DFT results

Task: estimate the MS0 result for Ni2 P2 Sm1 [Fmmm, no. 69] (remark: doubtful: the run may have ended in a false, metastable or unconverged electronic or spin state).
Answer: largest on-site spin moment 2.677 Bohr magnetons

Task: estimate the DFT-LDA result for O1 V2 [P-3m1, no. 164] (on the lattice of Ti2O) (remark: without LO-TO splitting).
Answer: highest-frequency Γ mode without LO–TO splitting 409 cm^-1

Task: estimate the HSE06 hybrid DFT result for Al3 Co1 Ir2 [P4/mmm, no. 123].
Answer: minimum optical phonon frequency ω_min at the Γ point (imaginary modes negative) 96.09 cm^-1

Task: estimate the r2SCAN meta-GGA result for Pt1 Ta2 Ti1 [Ama2, no. 40].
Answer: volumetric mass density 15.03 g/cc, mean NN distance 2.624 Å, length of lattice vector a 5.148 Å, unit cell dimension b 7.214 Å, unit cell dimension c 7.199 Å and ⟨d_NN⟩ (Ta site, 14-fold coordination) 2.972 Å

Q: What does PBEsol+SOC give for ScCoAl2 [P4/mmm] (remark: doubtful: it includes the strain energy of another functional's geometry)?
A: The enthalpy of mixing ΔH_mix from the Pm-3m end members ScAl and CoAl is 200.8 meV per atom.

Q: What does r2SCAN meta-GGA give for Ca1 Cd3 O4 [Pm-3m, no. 221]?
A: The enthalpy of mixing ΔH_mix from the Fm-3m end members CaO and CdO is -10.93 meV per atom.

Task: estimate the HSE06 hybrid DFT result for Co1 Ni1 P1 [P4/nmm, no. 129].
Answer: incompressibility 223 GPa

Q: What does optB88-vdW give for Cu1 Rh1 Sc1 Zn1 [F-43m, no. 216]?
A: The volume is 15.2 Å^3/atom.